Calculated properties

With HSE, we obtain for AlB2N3 (R32) a calculated minimum vertical band gap of 3.478 eV.
Calculations on Na2NiO2 (I4/mmm) with PET-OMat-S (machine-learned potential) (remark: not the ground state) yield a lowest ω_opt(Γ) (< 0 if imaginary) of 123.7 cm-1.
Calculations on aluminum thiophosphate (P-42c) (+3% isotropic strain within the (001) plane) with PBE+D3(BJ) yield a unit cell dimension a of 5.861 Å, a lattice parameter c of 8.318 Å, a mass density of 2.164 g/cm3, an average distance from each atom to its closest neighbor of 2.114 Å, a shortest center-to-vertex distance in the P coordination polyhedron of 2.080 Å and a longest P bond length in the first coordination shell of 2.080 Å.
With GGA-PBE, we obtain for niobium dioxide (I4_1/amd) (-3% isotropic strain within the (001) plane) an electronic density of states near the Fermi level (within about 0.2 eV) of 0.213 states/eV per atom, a strain energy per atom of 51.04 meV/atom and an average of the two in-plane principal stresses (tension taken as positive) of -24.56 GPa.
Calculations on Cd4SSeTe2 (Pm) (+1.5% isotropic strain within the (001) plane) with GGA-PBEsol (remark: without LO-TO splitting) yield a top zone-centre optical mode of 253 cm-1.
Calculations on NbPI (P-6m2) (under 1.5 GPa) with rev-vdW-DF2 yield an electronic density of states near the Fermi level (within about 0.2 eV) of 0.652 states/eV per atom.
Calculations on BaScMnO4 (Pnma) with r²SCAN yield a net magnetization of 0.00 μ_B/atom.
With PW91, we obtain for AuCdGe8 (Cmmm) a calculated band gap of 0.00 eV.
Calculations on cubic SrF2 (Fm-3m) with HSE06@PBE yield a calculated band gap of 9.10 eV.
Calculations on BaLiTeF (P4/nmm) with PET-MAD-S 1.6+D3(BJ) (machine-learned potential) (remark: without LO-TO splitting) yield a top zone-centre optical mode of 379 cm-1.
Calculations on α-quartz BeF2 (P3121) (+1.5% shear strain between [11-20] and [0001]) with HSE06@PBE yield a calculated minimum vertical band gap of 10.60 eV.
With vdW-DF-cx, we obtain for SbNbCl8 (C2/m) (under 1 GPa) an electronic density of states near the Fermi level (within about 0.2 eV) of 0.212 states/eV per atom.
Calculations on Ge5Si7 (P3m1) (-0.5% isotropic strain within the (10-10) plane) with Tersoff (force field) yield a V/N of 20.9 Å³/atom.
Calculations on CoIrPAs (Pmm2) with MACE-MPA-0 (machine-learned potential) yield a V/N of 14.6 Å³/atom.
With GGA-PBEsol, we obtain for Ti2Hf3Nb2C7 (Imm2) (under 10 GPa) an electronic density of states near the Fermi level (within about 0.4 eV) of 0.239 states/eV per atom.
Calculations on beta′-molybdenum(VI) oxide (+1% biaxial (001) strain at constant perpendicular cell length) with r²SCAN yield a strain energy per atom of 1.096 meV/atom and an average of the two in-plane principal stresses (tension taken as positive) of 1.141 GPa.
With MACE-MPA-0+D3(BJ) (machine-learned potential), we obtain for gallium antimonide a V/N of 28.7 Å³/atom.
With GGA-PBE, we obtain for Mn6IrPd (P-6m2) (remark: doubtful) a V/N of 11.8 Å³/atom.
Calculations on Cs2HgGeCl6 (Amm2) with PET-OMAD-S (machine-learned potential) yield a lowest ω_opt(Γ) (< 0 if imaginary) of 34.55 cm-1.
With GGA-PBE, we obtain for platinum an electronic density of states near the Fermi level (within about 0.2 eV) of 1.833 states/eV per atom and a Fermi velocity averaged over the Fermi surface of 4.171 10⁵ m/s.
Calculations on Na3Gd3ZnSb4 (Cmc21) with PBE+U yield a V/N of 28.6 Å³/atom.
Calculations on ordered Si1.25Ge1.75N4 (P1) with revPBE (remark: doubtful) yield a direction-averaged hole mass mh (harmonic mean) of 1.454 m₀.
With PET-OMat-S (machine-learned potential), we obtain for HfSiC2 (R3m) an arithmetic mean of the Voigt and Reuss shear moduli of 54.40 GPa, a VRH Young's modulus of 146.5 GPa, a C11 of 272.4 GPa, a C12 of 87.69 GPa, a C13 of 94.88 GPa and a C33 of 343.0 GPa.
With PET-OMat-S (machine-learned potential), we obtain for Pb3S2Te (I4/mmm) a lowest ω_opt(Γ) (< 0 if imaginary) of -62.38 cm-1.